Computed values

| crystal | symmetry | case | method | remark | result |
|---|---|---|---|---|---|
| cubic NiSi2 | Fm-3m | H atoms randomly occupying interstitial sites, 12.1 per 100 lattice sites | GGA-PBEsol | many defects may have changed form on relaxing; not fully relaxed | typical nearest-neighbor distance d(H–H) 3.68 angstrom; typical d_NN(H→Ni) 2.64 angstrom; typical d_NN(H→Si) 1.61 angstrom; typical nearest-neighbor distance d(Ni–Ni) 3.72 angstrom; typical d_NN(Ni→Si) 2.29 angstrom; typical nearest-neighbor distance d(Si–Si) 2.59 angstrom |
| hexagonal Co | P63/mmc | H atoms randomly occupying interstitial sites, 12.0 per 100 lattice sites, begun with parallel moments | GGA-PBEsol | - | typical nearest-neighbor distance d(H–H) 2.49 angstrom; typical d_NN(H→Co) 1.76 angstrom; typical nearest-neighbor distance d(Co–Co) 2.41 angstrom |